First-principles data

gaseous ZnCl(OH), name: chloro(hydroxo)zinc
functional: ωB97M-V//ωB97X-D3(BJ)
remark: not checked against measurements
vertical ionisation energy (VIE): 11.33 eV
adiabatic ionisation energy: 11.09 eV
AEA: 0.67 eV
VDE of the anion: 2.08 eV

gaseous Hf(iPr)(OMe)3, name: isopropyltrimethoxohafnium
functional: ωB97M-V//ωB97X-D3(BJ)
remark: not checked against measurements
vertical ionisation energy (VIE): 8.15 eV
adiabatic ionisation energy: 7.30 eV

gaseous AlHBr2, name: dibromohydridoaluminium
functional: CCSD(T)//ωB97X-D3(BJ)
vertical ionisation energy (VIE): 10.97 eV
adiabatic ionisation energy: 10.44 eV

gaseous CoCp, name: (cyclopentadienyl)cobalt
functional: r2SCAN-D4//ωB97X-D3(BJ)
vertical ionisation energy (VIE): 6.69 eV
adiabatic ionisation energy: 6.72 eV

gaseous BH(NH2)2, name: diaminoborane
functional: B2GP-PLYP-D3(BJ)//ωB97X-D3(BJ)
vertical ionisation energy (VIE): 9.40 eV

gaseous W(OMe)2, name: dimethoxotungsten
functional: PBE0-D3(BJ)//ωB97X-D3(BJ)
remark: not checked against measurements; a ground state's spin is unsure
vertical ionisation energy (VIE): 6.38 eV
adiabatic ionisation energy: 6.34 eV

gaseous CF3NF2, name: pentafluoromethylamine
functional: CCSD(T)//ωB97X-D3(BJ)
vertical ionisation energy (VIE): 12.65 eV
adiabatic ionisation energy: 11.44 eV

gaseous Ge(OMe)2, name: dimethoxogermanium
functional: CCSD(T)//ωB97X-D3(BJ)
remark: not checked against measurements
vertical ionisation energy (VIE): 9.80 eV
adiabatic ionization energy (rearranged cation): 9.01 eV
AEA: 0.21 eV
VDE of the anion: 0.78 eV

gaseous BeF2, name: beryllium difluoride
functional: B2GP-PLYP-D3(BJ)//ωB97X-D3(BJ)
remark: not checked against measurements
vertical ionisation energy (VIE): 15.31 eV
adiabatic ionisation energy: 15.02 eV

gaseous SbH2(SMe), name: dihydrido(methanethiolato)antimony
functional: B2GP-PLYP-D3(BJ)//ωB97X-D3(BJ)
remark: not checked against measurements
vertical ionisation energy (VIE): 8.89 eV
adiabatic ionisation energy: 8.47 eV
AEA: 0.25 eV
VDE of the anion: 0.97 eV

gaseous OsOF2, name: difluorooxoosmium
functional: B2GP-PLYP-D3(BJ)//ωB97X-D3(BJ)
remark: not checked against measurements
vertical ionisation energy (VIE): 10.09 eV
adiabatic ionisation energy: 9.91 eV
vertical electron affinity EA_v: 1.52 eV
AEA: 2.21 eV
VDE of the anion: 2.91 eV

gaseous C4H2, name: butadiyne
functional: PBE0-D3(BJ)//ωB97X-D3(BJ)
vertical ionisation energy (VIE): 9.99 eV
adiabatic ionisation energy: 9.81 eV

gaseous MoCp(CO), name: carbonyl(cyclopentadienyl)molybdenum
functional: r2SCAN-D4//ωB97X-D3(BJ)
remark: a ground state's spin is unsure
vertical ionisation energy (VIE): 6.57 eV
adiabatic ionisation energy: 6.45 eV

gaseous In(SH), name: (sulfanyl)indium
functional: r2SCAN-D4//ωB97X-D3(BJ)
remark: not checked against measurements
vertical ionisation energy (VIE): 8.46 eV
adiabatic ionisation energy: 8.46 eV
vertical electron affinity EA_v: 0.50 eV
AEA: 0.58 eV
VDE of the anion: 0.60 eV

gaseous AsCl2(NEtMe), name: dichloro(ethylmethylamino)arsine
functional: PBE0-D3(BJ)//ωB97X-D3(BJ)
remark: not checked against measurements
vertical ionisation energy (VIE): 8.88 eV
AEA: 1.32 eV
VDE of the anion: 3.07 eV

gaseous Ru(C6H6)(chd), name: (benzene)(1,3-cyclohexadiene)ruthenium
functional: r2SCAN-D4//ωB97X-D3(BJ)
remark: not checked against measurements
vertical ionisation energy (VIE): 6.78 eV
adiabatic ionisation energy: 6.22 eV

gaseous ZnEtF, name: ethylfluorozinc
functional: PBE0-D3(BJ)//ωB97X-D3(BJ)
vertical ionisation energy (VIE): 10.39 eV

gaseous Ti(NMe2), name: (dimethylamido)titanium
functional: ωB97M-V//ωB97X-D3(BJ)
remark: not checked against measurements; a ground state's spin is unsure
vertical ionisation energy (VIE): 5.96 eV
adiabatic ionisation energy: 5.81 eV
vertical electron affinity EA_v: 0.70 eV
AEA: 0.77 eV

gaseous AlMe2(SiH3), name: dimethyl(silyl)aluminium
functional: r2SCAN-D4//ωB97X-D3(BJ)
remark: not checked against measurements
vertical ionisation energy (VIE): 8.88 eV
adiabatic ionisation energy: 8.14 eV
AEA: 0.60 eV
VDE of the anion: 1.28 eV

gaseous Ru(iPrCp), name: (isopropylcyclopentadienyl)ruthenium
functional: ωB97M-V//ωB97X-D3(BJ)
vertical ionisation energy (VIE): 5.52 eV

gaseous Ph, name: phenyl radical
functional: B2GP-PLYP-D3(BJ)//ωB97X-D3(BJ)
remark: not checked against measurements
vertical ionisation energy (VIE): 9.08 eV
vertical electron affinity EA_v: 0.61 eV
VDE of the anion: 1.45 eV

gaseous SnCl2(py), name: dichloro(pyridine)tin
functional: PBE0-D3(BJ)//ωB97X-D3(BJ)
remark: not checked against measurements
vertical ionisation energy (VIE): 8.61 eV
adiabatic ionisation energy: 8.08 eV
vertical electron affinity EA_v: 0.59 eV
AEA: 1.09 eV
VDE of the anion: 1.43 eV

gaseous InMe2(NEtMe), name: (ethylmethylamido)dimethylindium
functional: PBE0-D3(BJ)//ωB97X-D3(BJ)
remark: not checked against measurements
vertical ionisation energy (VIE): 7.25 eV
adiabatic ionisation energy: 6.71 eV
AEA: 0.34 eV
VDE of the anion: 1.07 eV

gaseous Re(NH2), name: amidorhenium
functional: ωB97M-V//ωB97X-D3(BJ)
remark: not checked against measurements
vertical ionisation energy (VIE): 7.39 eV
adiabatic ionisation energy: 7.34 eV
vertical electron affinity EA_v: 0.48 eV

gaseous Pd(PMe3), name: (trimethylphosphine)palladium
functional: B2GP-PLYP-D3(BJ)//ωB97X-D3(BJ)
remark: not checked against measurements
vertical ionisation energy (VIE): 7.03 eV
adiabatic ionisation energy: 6.85 eV

gaseous CH2(SiMe3)2, name: bis(trimethylsilyl)methane
functional: ωB97M-V//ωB97X-D3(BJ)
vertical ionisation energy (VIE): 9.63 eV
adiabatic ionisation energy: 8.73 eV

gaseous CH3CF3, name: 1,1,1-trifluoroethane
functional: CCSD(T)//ωB97X-D3(BJ)
vertical ionisation energy (VIE): 14.02 eV
adiabatic ionisation energy: 12.44 eV

gaseous SbCl5, name: antimony pentachloride
functional: ωB97M-V//ωB97X-D3(BJ)
remark: not checked against measurements
vertical ionisation energy (VIE): 11.51 eV
adiabatic ionisation energy: 10.41 eV
vertical electron affinity EA_v: 2.49 eV
AEA: 3.60 eV
VDE of the anion: 4.42 eV

gaseous IrFCl, name: chlorofluoroiridium
functional: ωB97M-V//ωB97X-D3(BJ)
remark: not checked against measurements
vertical ionisation energy (VIE): 10.33 eV
adiabatic ionisation energy: 10.28 eV
vertical electron affinity EA_v: 2.65 eV
AEA: 2.77 eV
VDE of the anion: 2.87 eV

gaseous TaCl4(NHtBu), name: (tert-butylamido)tetrachlorotantalum
functional: r2SCAN-D4//ωB97X-D3(BJ)
remark: not checked against measurements
vertical ionisation energy (VIE): 9.38 eV
vertical electron affinity EA_v: 1.61 eV
AEA: 1.97 eV
VDE of the anion: 2.29 eV

gaseous IrCp(CO)(SMe2), name: carbonyl(cyclopentadienyl)(dimethyl sulfide)iridium
functional: ωB97M-V//ωB97X-D3(BJ)
remark: not checked against measurements
vertical ionisation energy (VIE): 6.57 eV
adiabatic ionisation energy: 6.27 eV

gaseous NiOBr, name: bromooxonickel
functional: CCSD(T)//ωB97X-D3(BJ)
remark: not checked against measurements
vertical ionisation energy (VIE): 10.54 eV
adiabatic ionization energy (rearranged cation): 10.05 eV
vertical electron affinity EA_v: 3.59 eV
AEA: 3.57 eV
VDE of the anion: 3.66 eV